First-principles data

1. wurtzite GaN [P63mc], Pd on Ga's site, charge +1, spin 1, about C3v symmetry, nucleus: Ga with 4 N at 1.93 to 1.98 Å, 3.18 Å from the atom with the most spin, mean of 3 alike: DFT-HSE06 (remark: the isotropic part lacks core polarization) isotropic ⁶⁹Ga hyperfine coupling a -18.5 MHz, axial ⁶⁹Ga hyperfine coupling b (A∥ = a + 2b) 0.48 MHz